Simulation summary

[a collision-limit estimate on r2SCAN-D4//PBE0-D3(BJ)] the gas-phase reaction Hf(NMe2)3(SMe) → Hf(NMe2)3 + SMe (remark: not checked against measurements): maximum possible log10 k∞ at 200 °C, k∞ in s⁻¹ = -23.3, maximum possible log10 k∞ at 300 °C, k∞ in s⁻¹ = -15.9, maximum possible log10 k∞ at 400 °C, k∞ in s⁻¹ = -10.8
[a collision-limit estimate on ωB97M-V//PBE0-D3(BJ)] gas-phase reaction Cu(acac)(OH2) → Cu(acac) + H2O, acac: acetylacetonato (remark: not checked against measurements): maximum possible log10 k∞ at 200 °C, k∞ in s⁻¹ = 9.3, maximum possible log10 k∞ at 300 °C, k∞ in s⁻¹ = 10.6, maximum possible log10 k∞ at 400 °C, k∞ in s⁻¹ = 11.4
[a collision-limit estimate on r2SCAN-D4//PBE0-D3(BJ)] gas-phase reaction LaCp3(NH3) → LaCp3 + NH3 (remark: not checked against measurements): maximum possible log10 k∞ at 200 °C, k∞ in s⁻¹ = 8.5, maximum possible log10 k∞ at 300 °C, k∞ in s⁻¹ = 9.9, maximum possible log10 k∞ at 400 °C, k∞ in s⁻¹ = 10.9
[a collision-limit estimate on CCSD(T)//PBE0-D3(BJ)] the gas-phase reaction TiH4 → TiH3 + H (remark: not checked against measurements): maximum possible log10 k∞ at 200 °C, k∞ in s⁻¹ = -8.9, maximum possible log10 k∞ at 300 °C, k∞ in s⁻¹ = -4.4, maximum possible log10 k∞ at 400 °C, k∞ in s⁻¹ = -1.2
[a collision-limit estimate on ωB97M-V//PBE0-D3(BJ)] gas-phase reaction Ge(nBu)Cl3 → GeCl3 + nBu (remark: not checked against measurements): maximum possible log10 k∞ at 200 °C, k∞ in s⁻¹ = -15.0, maximum possible log10 k∞ at 300 °C, k∞ in s⁻¹ = -8.8, maximum possible log10 k∞ at 400 °C, k∞ in s⁻¹ = -4.4
[a collision-limit estimate on r2SCAN-D4//PBE0-D3(BJ)] gas-phase reaction InMe2(OMe) → InMe(OMe) + Me (remark: not checked against measurements): maximum possible log10 k∞ at 200 °C, k∞ in s⁻¹ = -7.0, maximum possible log10 k∞ at 300 °C, k∞ in s⁻¹ = -2.5, maximum possible log10 k∞ at 400 °C, k∞ in s⁻¹ = 0.6
[a collision-limit estimate on ωB97M-V//PBE0-D3(BJ)] gas-phase reaction InCpCl2 → InCpCl + Cl (remark: not checked against measurements): maximum possible log10 k∞ at 200 °C, k∞ in s⁻¹ = -23.0, maximum possible log10 k∞ at 300 °C, k∞ in s⁻¹ = -16.0, maximum possible log10 k∞ at 400 °C, k∞ in s⁻¹ = -11.0
[a collision-limit estimate on CCSD(T)//PBE0-D3(BJ)] gas-phase reaction GeH3(tBu) → GeH3 + tBu (remark: not checked against measurements): maximum possible log10 k∞ at 200 °C, k∞ in s⁻¹ = -13.3, maximum possible log10 k∞ at 300 °C, k∞ in s⁻¹ = -7.6, maximum possible log10 k∞ at 400 °C, k∞ in s⁻¹ = -3.6